First-principles data

[DFT-r2SCAN] Hf3Si (space group I4/mmm), (100) surface, 8.2 Å film: average nearest-neighbor distance ⟨d_NN⟩ = 2.869 Å, film thickness (nucleus to nucleus) = 6.272 Å, shortest nearest-neighbor distance = 2.804 Å
[PBEsol+DMFT] Ag5 Bi2 O6 (space group P-31m), Cu on the Ag site (3-fold site), 1 in every 15 substituted: largest long-lived d-shell local moment in the paramagnetic state = 0.878 Bohr magnetons, largest equal-time local magnetic moment of any d shell = 0.984 Bohr magnetons
[DFT-r2SCAN] C1 N1 Nb1 Ta1 (space group P63mc), neutral vacant N site, 32 atoms/cell: DOS near E_F (about ±0.4 eV) = 0.300 states/eV per atom
[DFT-r2SCAN] Ba2 Mo1 O6 Ti1 (space group I4/mmm), N on the O site, 1 in every 18 substituted: unit cell dimension a = 5.701 Å, c-axis lattice parameter = 8.037 Å, mean dopant–neighbour distance over the 2 closest atoms = 1.978 Å, atomic volume change ΔΩ/Ω_0 = 0.724 %
[DFT-r2SCAN] In1 Rh3 (space group I4/mmm), Tl on the In site, 1 in every 8 substituted: unit cell dimension a = 3.965 Å, c-axis lattice parameter = 7.695 Å, mean dopant–neighbour distance over the 12 closest atoms = 2.798 Å, atomic volume change ΔΩ/Ω_0 = 0.396 %
[HISS+SOC] Bi1 In1 S2, (100) thin film, ~12 Å thick, indexed on the ordered crystal's axes, outermost S replaced by Se: calculated energy band gap = 0.00 eV
[DFT-r2SCAN] Li1 Rh1 S2 (space group P-3m1): bulk elastic modulus = 76 GPa
[r²SCAN+SOC] Fe1 Mn1 S2 (space group P-4m2): net spin moment = 1.80 μB per atom
[DFT-r2SCAN] karrooite (MgTi2O5), C on the O site (next to 2 Mg and 2 Ti), 1 in every 30 substituted: net spin magnetic moment per cell = 2 Bohr magnetons, maximum atom-resolved spin moment = 1.123 Bohr magnetons
[WC] (110) Al5 Co4 Ta1 surface (space group P4/mmm), slab thickness = 6.0 Å: DOS near E_F (about ±0.2 eV) = 0.912 states/eV per atom
[DFT-r2SCAN] InAlSe2 (space group P-1), (010) surface, 15.1 Å film: electron affinity (EA) = 3.88 eV
[DFT-PBEsol] Sn2Zr3Se8 (space group C2/m), (110) surface, 6.7 Å film: calculated energy band gap = 0.52 eV
[TM] (010) Cd4 Hg1 Se1 Te4 surface (space group Cm), slab thickness = 6.8 Å (remark: doubtful: it includes the strain energy of another functional's geometry): E_surf = 0.28 J/m2
[HISS] Hf6In2N (space group P-3m1), (0001) surface, 10.2 Å film (remark: doubtful: it includes the strain energy of another functional's geometry): E_surf = 1.91 J/m2
[r²SCAN+SOC] (010) Al1 La2 Si1 surface (space group Amm2), slab thickness = 9.0 Å: E_surf = 1.16 J/m2
[DFT-r2SCAN] Sb11 Sn1 (space group P3m1), neutral vacant Sn site, 48-atom supercell, Sb-rich conditions: formation energy = 1.60 eV
[rVV10] Bi2 Ge2 S5 (space group P-3m1), ultrathin sheet, 2 monolayers: energy of cleavage = 0.37 J/m2
[DFT-HSE06] K2 Se3 Te1 (space group P21/c), Sb on the Se site (site 3 of 3), 1 in every 12 substituted (remark: doubtful: it includes the strain energy of another functional's geometry): substitution energy E_sub = 0.98 eV
[DFT-HSE06] ScGa4Al3N8 (space group Cm), neutral Ga-on-Al antisite (site 2 of 3), 32-atom cell, from the pure elements: formation energy = 1.87 eV
[DFT-r2SCAN] (11-20) Bi1 S1 Sc2 surface (space group R-3m), slab thickness = 5.7 Å: average nearest-neighbor distance ⟨d_NN⟩ = 2.659 Å, film thickness (nucleus to nucleus) = 4.719 Å, shortest nearest-neighbor distance = 2.505 Å
[DFT-PBEsol] La2Cu2Ga (space group C2/m), neutral Ga-on-Cu antisite, 35-atom cell, from the pure elements (remark: doubtful: it relaxed to a cell whose proportions differ from the given one's by over 8%): formation energy = -0.62 eV
[DFT-PBEsol] Al1 In1 N2 (space group Pm), C on the N site (site 3 of 8), 1 in every 16 substituted: net spin magnetic moment per cell = 0.999 Bohr magnetons, maximum atom-resolved spin moment = 0.227 Bohr magnetons
[DFT-PBEsol] MnFeGa2 (space group P4/mmm), neutral Ga-on-Mn antisite, 32-atom cell: DOS near E_F (about ±0.4 eV) = 0.748 states/eV per atom, electron spin polarization in an energy window around E_F = -49.02 %, net spin magnetic moment per cell = 29.3 Bohr magnetons, maximum atom-resolved spin moment = 2.615 Bohr magnetons
[GAM] Al3 As2 B1 P2 (space group R3m), neutral As-on-P antisite defect (site 1 of 2), 32-atom supercell, elemental reference states (remark: doubtful: it includes the strain energy of another functional's geometry): formation energy = 0.58 eV
[DFT-PBEsol] Mn5Si3-type Y5Si3: DOS near E_F (about ±0.4 eV) = 0.681 states/eV per atom
[WC] Nb2AlC MAX phase (space group P63/mmc), Sn on the Al site, 25% Sn doping: DOS near E_F (about ±0.4 eV) = 0.416 states/eV per atom
[DFT-HSE06] TaCrB4 (space group P6/mmm), (11-20) surface, 9.2 Å film (remark: doubtful: the result may owe much to the strain of another method's geometry): maximum atom-resolved spin moment = 2.384 Bohr magnetons
[HSE06+D3(BJ)] ZrWMo2S8 (space group P-6m2), As substituting for S (site 1 of 4), 1 in 24 (remark: doubtful: the cells may differ in a second way, such as a distortion that only some of them made, so their differences needn't come from the stated change): DOS near E_F (about ±0.4 eV) = 0.114 states/eV per atom
[HISS] (110) Fe1 Hf2 In1 surface (space group P4/mmm), slab thickness = 8.6 Å: calculated energy band gap = 0.00 eV
[DFT-r2SCAN] Au1 Ca2 Pt1 (space group Amm2), Na on the Ca site (next to 4 Au and 3 Pt), 1 in every 12 substituted: unit cell dimension a = 4.409 Å, unit cell dimension b = 3.973 Å, c-axis lattice parameter = 10.84 Å, mean dopant–neighbour distance over the 7 closest atoms = 3.104 Å, atomic volume change ΔΩ/Ω_0 = -0.624 %
[DFT-r2SCAN] Al2 Ti1 (space group Cmmm), Cu on the Al site (site 3 of 3), 1 in every 24 substituted: substitution energy E_sub = 0.52 eV
[DFT-PBEsol] Al2 N4 Sc1 Y1 (space group P2/m), Ti on the Sc site, 1 in every 4 substituted (remark: doubtful): net spin magnetic moment per cell = 0.156 Bohr magnetons, maximum atom-resolved spin moment = 0.047 Bohr magnetons